DFT results

Q: What does transition-state theory with Eckart tunneling on ωB97M-V//ωB97X-D3(BJ) give for the gas-phase reaction MoOCl4 + B(OH)(OSiH3)2 → MoO(OB(OSiH3)2)Cl3 + HCl (second reactant: a molecular model of boron's hydroxyl; surface modeled: silica) (remark: not checked against measurements)?
A: The log10 of the reaction probability per collision (100 °C, high-pressure limit) is -9.2, the log10 of the reaction probability per collision (200 °C, high-pressure limit) is -8.6, the log10 of the reaction probability per collision (300 °C, high-pressure limit) is -8.1 and the log10 of the reaction probability per collision (400 °C, high-pressure limit) is -7.8.

Q: What does transition-state theory on r2SCAN+rVV10 give for the reaction O-H* + Zr(NMe2)4 → O-Zr(NMe2)3* + HNMe2 (Zr(NMe2)4 = tetrakis(dimethylamido)zirconium) on TiN(111) capped by 1 ML O in the next-layer N positions, with one in three O bearing H (0.93 nm² cell, gas at 10 Pa) (remark: this method missed its lab check on sticking probabilities; a lower, reacted state exists; from a constrained structure, not a true saddle; with estimated vibrations)?
A: The log10 of the reaction probability per collision (250 °C) is 0.0.

Q: What does transition-state theory with Eckart tunneling on ωB97M-V//ωB97X-D3(BJ) give for the bimolecular gas-phase abstraction step SiH3 + AlCl3 → SiH3Cl + AlCl2?
A: The log10 of the reaction probability per collision (100 °C, high-pressure limit) is -8.4, the log10 of the reaction probability per collision (200 °C, high-pressure limit) is -7.6, the log10 of the reaction probability per collision (300 °C, high-pressure limit) is -7.0 and the log10 of the reaction probability per collision (400 °C, high-pressure limit) is -6.5.

Q: What does transition-state theory on optB88-vdW//r2SCAN+rVV10 give for the reaction N-H* + MoCl5 → N-MoCl4* + HCl at a full inhibitor layer of 2,2,6,6-tetramethyl-3,5-heptanedione (enol) (bound by Hthd + NH2* → C11H19O2* + NH3; 1.7 per nm²) on NH2/NH-terminated amorphous Si3N4 (4.3 NH2/nm², 4.3 NH/nm²) (1.16 nm² cell, gas at 10 Pa) (remark: not checked against measurements; a higher saddle may lie on the way; from a constrained structure, not a true saddle; its edge-sharing tetrahedra may be unusually reactive; one patch of a glass that a learned potential made; the slab has a lower form; with estimated vibrations)?
A: The log10 of the reaction probability per collision (400 °C) is -13.8.

Task: estimate the transition-state theory on r2SCAN+rVV10 result for the reaction [C4H9S]* + MoCl5 → Cl* + [C4H9S]MoCl4 at a full inhibitor layer of butanethiol (bound by BuSH → C4H9S* + ½ H2; 6.1 per nm²) on Cu (111), bare (1.48 nm² cell, gas at 10 Pa) (remark: not checked against measurements; a higher saddle may lie on the way; an inhibitor lifts off the surface, over an unknown barrier; from a constrained structure, not a true saddle; includes a rearrangement of the surface; the top may be a constrained point on the way into the layer; with estimated vibrations).
Answer: log10 of the reaction probability per collision (400 °C) -12.1

Q: What does transition-state theory on optB88-vdW//r2SCAN+rVV10 give for the reaction MoO2Cl2 → MoO2Cl* + Cl* at a full inhibitor layer of hexamethyldisilazane (bound by SiMe3(NHSiMe3) → SiC3H10N* + SiC3H9*; 1.3 per nm²), less one molecule per cell, on Mo (110), bare (1.54 nm² cell, gas at 10 Pa) (remark: not checked against measurements; an upper limit; with estimated vibrations)?
A: The log10 of the reaction probability per collision (400 °C) is 0.0.

Task: estimate the transition-state theory on rev-vdW-DF2//r2SCAN+rVV10 result for the reaction [C2H5O]* + Hf(OtBu)4 → OtBu* + [C2H5O]Hf(OtBu)3 (Hf(OtBu)4 = tetrakis(tert-butoxo)hafnium) at a full inhibitor layer of ethanol (bound by EtOH + OH* → C2H5O* + H2O; 5.9 per nm²) on amorphous HfO2 surface bearing 6.7 OH groups per nm² (1.19 nm² cell, gas at 10 Pa) (remark: not checked against measurements; from a constrained structure, not a true saddle; one patch of a glass that a learned potential made; the constraint may raise the top; with estimated vibrations).
Answer: log10 of the reaction probability per collision (250 °C) -33.6

Q: What does transition-state theory on r2SCAN+rVV10 give for the reaction [C4H9O3P]H* + Hf(NEtMe)4 → [C4H9O3P]Hf(NEtMe)3* + HNEtMe (Hf(NEtMe)4 = tetrakis(ethylmethylamido)hafnium) at a full inhibitor layer of butylphosphonic acid (bound by BuPO3H2 + OH* → PC4H10O3* + H2O; 3.4 per nm²), less one molecule per cell, on amorphous SiO2 surface bearing 4.1 OH groups per nm² (1.45 nm² cell, gas at 10 Pa) (remark: not checked against measurements; an upper limit; one patch of a glass that a learned potential made; the slab has a lower form; with estimated vibrations)?
A: The log10 of the reaction probability per collision (250 °C) is 0.0.

Task: estimate the transition-state theory on ωB97M-V//r2SCAN+rVV10 result for the reaction [C4H9S]* + MoO2Cl2 → Cl* + [C4H9S]MoO2Cl at a full inhibitor layer of butanethiol (bound by BuSH + OH* → C4H9S* + H2O; 2.7 per nm²), less one molecule per cell, on amorphous TiO2 surface bearing 4.1 OH groups per nm² (1.46 nm² cell, gas at 10 Pa) (remark: not checked against measurements; no saddle was found; one patch of a glass that a learned potential made; the products lie above the transition state; with estimated vibrations).
Answer: log10 of the reaction probability per collision (400 °C) 0.0

Task: estimate the transition-state theory with Eckart tunneling on ωB97M-V//ωB97X-D3(BJ) result for the gas-phase reaction SiCl3(CH2CH2CH3) + SiF(OH)(OSiH3)2 → SiCl2(CH2CH2CH3)(OSiF(OSiH3)2) + HCl (second reactant: a molecular model of a silanol beside a fluoride; surface modeled: silica) (remark: not checked against measurements; part of the path wasn't followed, so the barrier may be higher).
Answer: log10 of the reaction probability per collision (100 °C, high-pressure limit) -16.7, log10 of the reaction probability per collision (200 °C, high-pressure limit) -15.0, log10 of the reaction probability per collision (300 °C, high-pressure limit) -13.8 and log10 of the reaction probability per collision (400 °C, high-pressure limit) -12.9

Q: What does transition-state theory with Eckart tunneling on ωB97M-V//ωB97X-D3(BJ) give for gas-phase Si2H6 oxidative addition at (acac)Ir(COD) forming (acac)Ir(SiH3)2(COD) (acac: acetylacetonate, cod: 1,5-cyclooctadiene) (remark: this method missed its lab check on rates; may be far slower at low pressure)?
A: The log10 of the reaction probability per collision (100 °C, high-pressure limit) is -11.7, the log10 of the reaction probability per collision (200 °C, high-pressure limit) is -10.5, the log10 of the reaction probability per collision (300 °C, high-pressure limit) is -9.7 and the log10 of the reaction probability per collision (400 °C, high-pressure limit) is -9.2.

Task: estimate the transition-state theory with Eckart tunneling on ωB97M-V//ωB97X-D3(BJ) result for the gas-phase protolysis Ir(EtCp)(cod) + HCl → Ir(cod)Cl + EtCpH (EtCpH: 1-ethylcyclopentadiene, cod: 1,5-cyclooctadiene) (remark: this method missed its lab check on rates).
Answer: log10 of the reaction probability per collision (100 °C, high-pressure limit) -18.9, log10 of the reaction probability per collision (200 °C, high-pressure limit) -15.8, log10 of the reaction probability per collision (300 °C, high-pressure limit) -13.8 and log10 of the reaction probability per collision (400 °C, high-pressure limit) -12.4

Q: What does transition-state theory with Eckart tunneling on ωB97M-V//ωB97X-D3(BJ) give for the gas-phase reaction Hf(CH3)2Cp2 + Si(OH)(NH2)3 → Hf(OSi(NH2)3)(CH3)Cp2 + CH4 (second reactant: a molecular model of a silanol on nitride; surface modeled: silicon nitride) (remark: not checked against measurements)?
A: The log10 of the reaction probability per collision (100 °C, high-pressure limit) is -9.6, the log10 of the reaction probability per collision (200 °C, high-pressure limit) is -9.3, the log10 of the reaction probability per collision (300 °C, high-pressure limit) is -9.2 and the log10 of the reaction probability per collision (400 °C, high-pressure limit) is -9.0.

Q: What does transition-state theory with Eckart tunneling on ωB97M-V//ωB97X-D3(BJ) give for the gas-phase oxidative addition Ir(C2H4)Cp + CH3CH2I → Ir(C2H4)(C2H5)CpI (remark: this method missed its lab check on rates; may be far slower at low pressure; backside and radical paths weren't searched)?
A: The log10 of the reaction probability per collision (100 °C, high-pressure limit) is -8.3, the log10 of the reaction probability per collision (200 °C, high-pressure limit) is -7.8, the log10 of the reaction probability per collision (300 °C, high-pressure limit) is -7.4 and the log10 of the reaction probability per collision (400 °C, high-pressure limit) is -7.2.

Task: estimate the transition-state theory on ωB97M-V//r2SCAN+rVV10 result for the reaction O-H* + Mo(NtBu)2(NMe2)2 → O-Mo(NtBu)2(NMe2)* + HNMe2 (Mo(NtBu)2(NMe2)2 = bis(tert-butylimido)bis(dimethylamido)molybdenum) on amorphous Ta2O5 with 4.7 OH per nm² (1.27 nm² cell, gas at 10 Pa) (remark: r2SCAN+rVV10 missed its lab check on sticking probabilities; a lower, reacted state exists; an upper limit; no saddle was found; one patch of a glass that a learned potential made; the slab has a lower form).
Answer: log10 of the reaction probability per collision (250 °C) 0.0

Task: estimate the transition-state theory with Eckart tunneling on ωB97M-V//ωB97X-D3(BJ) result for the gas-phase protolysis SnCl2 + HCOOH → Sn(HCOO)Cl + HCl (remark: this method missed its lab check on rates).
Answer: log10 of the reaction probability per collision (100 °C, high-pressure limit) -5.4, log10 of the reaction probability per collision (200 °C, high-pressure limit) -5.3, log10 of the reaction probability per collision (300 °C, high-pressure limit) -5.2 and log10 of the reaction probability per collision (400 °C, high-pressure limit) -5.1

Q: What does transition-state theory with Eckart tunneling on ωB97M-V//ωB97X-D3(BJ) give for the gas-phase reaction SiCl3(CH2CH2CH3) + cyclo[NHSiH2NHSiH2] → SiCl2(CH2CH2CH3)(NHSiH2NHSiH2Cl) (second reactant: a molecular model of a silazane ring of two Si; surface modeled: silicon nitride) (remark: not checked against measurements; a structure keeps a stray imaginary mode; part of the path wasn't followed, so the barrier may be higher)?
A: The log10 of the reaction probability per collision (100 °C, high-pressure limit) is -10.9, the log10 of the reaction probability per collision (200 °C, high-pressure limit) is -10.1, the log10 of the reaction probability per collision (300 °C, high-pressure limit) is -9.5 and the log10 of the reaction probability per collision (400 °C, high-pressure limit) is -9.0.

Task: estimate the transition-state theory with Eckart tunneling on ωB97M-V//ωB97X-D3(BJ) result for the gas-phase ligand-exchange reaction BCl3 + Al(C2H5)3 → BCl2CH2CH3 + Al(C2H5)2Cl (remark: not checked against measurements; overstated, as the saddle lies below the reactants).
Answer: log10 of the reaction probability per collision (100 °C, high-pressure limit) -5.8, log10 of the reaction probability per collision (200 °C, high-pressure limit) -5.8, log10 of the reaction probability per collision (300 °C, high-pressure limit) -5.8 and log10 of the reaction probability per collision (400 °C, high-pressure limit) -5.7

Q: What does transition-state theory on r2SCAN+rVV10 give for the reaction Mo(cht)(CO)3 → C10H7MoO3* + H* (by C-H scission; Mo(cht)(CO)3 = tricarbonyl(cycloheptatriene)molybdenum) on Ru (0001), bare (1.01 nm² cell, gas at 10 Pa) (remark: this method missed its lab check on sticking probabilities)?
A: The log10 of the reaction probability per collision (250 °C) is 0.0.

Task: estimate the transition-state theory with Eckart tunneling on ωB97M-V//ωB97X-D3(BJ) result for the gas-phase oxidative addition Ru(cod)(CO)2 + H2 → RuH2(cod)(CO)2 (cod: 1,5-cyclooctadiene) (remark: this method missed its lab check on rates; in ωB97M-V at 300 °C it's limited by collisions, so only an upper bound; overstated, as the saddle lies below the reactants; may be far slower at low pressure).
Answer: log10 of the reaction probability per collision (100 °C, high-pressure limit) 0.0, log10 of the reaction probability per collision (200 °C, high-pressure limit) 0.0, log10 of the reaction probability per collision (300 °C, high-pressure limit) 0.0 and log10 of the reaction probability per collision (400 °C, high-pressure limit) 0.0

Q: What does transition-state theory on r2SCAN+rVV10 give for the reaction [C2H5O]* + Mo(NtBu)2(NMe2)2 → NMe2* + [C2H5O]Mo(NtBu)2(NMe2) (Mo(NtBu)2(NMe2)2 = bis(tert-butylimido)bis(dimethylamido)molybdenum) at a full inhibitor layer of ethanol (bound by EtOH + OH* → C2H5O* + H2O; 5.4 per nm²), less one molecule per cell, on amorphous Al2O3 surface bearing 7.2 OH groups per nm² (1.11 nm² cell, gas at 10 Pa) (remark: not checked against measurements; from a constrained structure, not a true saddle; one patch of a glass that a learned potential made; the constraint may raise the top; the slab has a lower form; with estimated vibrations)?
A: The log10 of the reaction probability per collision (250 °C) is -20.1.

Task: estimate the transition-state theory with Eckart tunneling on ωB97M-V//ωB97X-D3(BJ) result for the insertion reaction SiCl4 + SiCl2 → Si2Cl6 in the gas phase (remark: this method missed its lab check on rates; may be far slower at low pressure).
Answer: log10 of the reaction probability per collision (100 °C, high-pressure limit) -13.4, log10 of the reaction probability per collision (200 °C, high-pressure limit) -11.7, log10 of the reaction probability per collision (300 °C, high-pressure limit) -10.6 and log10 of the reaction probability per collision (400 °C, high-pressure limit) -9.8

Q: What does transition-state theory with Eckart tunneling on ωB97M-V//ωB97X-D3(BJ) give for the gas-phase ligand-exchange reaction TiF4 + Zn(C2H5)2 → Ti(C2H5)F3 + Zn(C2H5)F (remark: not checked against measurements)?
A: The log10 of the reaction probability per collision (100 °C, high-pressure limit) is -8.3, the log10 of the reaction probability per collision (200 °C, high-pressure limit) is -7.7, the log10 of the reaction probability per collision (300 °C, high-pressure limit) is -7.3 and the log10 of the reaction probability per collision (400 °C, high-pressure limit) is -7.1.

Task: estimate the transition-state theory with Eckart tunneling on ωB97M-V//ωB97X-D3(BJ) result for the gas-phase reaction MoOCl4 + Si(OH)(OSiH3)3 → MoO(OH)Cl3 + SiCl(OSiH3)3 (second reactant: a molecular model of a lone silanol; surface modeled: silica) (remark: not checked against measurements).
Answer: log10 of the reaction probability per collision (100 °C, high-pressure limit) -15.5, log10 of the reaction probability per collision (200 °C, high-pressure limit) -13.9, log10 of the reaction probability per collision (300 °C, high-pressure limit) -12.8 and log10 of the reaction probability per collision (400 °C, high-pressure limit) -12.0